First-principles data

When a complex of In on a lattice site and Zn on a lattice site in Si (elemental silicon) (charge 0, spin 1/2, about Cs symmetry, nucleus: Si with 4 Si at 2.35 to 2.36 Å, 3.79 Å from the atom with the most spin, mean of 2 alike) is calculated with DD-PBE0 on HSE06 geometries (remark: the cell is far too small for this state; the isotropic part lacks core polarization), the ²⁹Si Fermi contact term is -3.61 MHz and the anisotropic ²⁹Si hyperfine constant b (A∥ = a + 2b) is -2.87 MHz.
When a substitutional P impurity at the N site in beta-trisilicon tetranitride (charge -1, spin 1/2, on the N site with 3 Si at a mean 1.74 Å, about C1 symmetry, nucleus: Si with 4 N at 1.71 to 1.73 Å, 4.77 Å from the atom with the most spin) is calculated with r2SCAN on HSE06 geometries (remark: this charge is never the stable one; the isotropic part lacks core polarization), the ²⁹Si Fermi contact term is -77.1 MHz and the anisotropic ²⁹Si hyperfine constant b (A∥ = a + 2b) is -3.52 MHz.
We ran HSE06 hybrid DFT on a substitutional Cr impurity at the Si site in 4H-carborundum (4H polytype, charge +1, spin 1/2, on the hexagonal site of Si, about C1 symmetry, nucleus: Si with 4 C at 1.87 to 1.91 Å, 3.1 Å from the atom with the most spin, the higher in isotropic coupling's size of 2 such) (remark: the isotropic part lacks core polarization) and found that its ²⁹Si Fermi contact term is -17.1 MHz and its anisotropic ²⁹Si hyperfine constant b (A∥ = a + 2b) is -2.00 MHz.
When a complex of a substitutional As impurity at the Si site and a Si vacancy defect in α-quartz silicon(IV) oxide [P3₂21, no. 154] (charge 0, spin 1/2, about C1 symmetry, nucleus: Si with 4 O at 1.61 to 1.62 Å, 3.12 Å from the atom with the most spin) is calculated with HSE06 hybrid DFT (remark: the isotropic part lacks core polarization), the ²⁹Si Fermi contact term is 0.06 MHz and the anisotropic ²⁹Si hyperfine constant b (A∥ = a + 2b) is -0.41 MHz.